Formula	Symmetry	Method	Formation energy per atom [eV atom⁻¹]
LiGaSe₂	P3m1, #156	r²SCAN+rVV10	-0.93
Sr₃Y₈MnF₃₂	Pm, #6	r²SCAN0	-4.42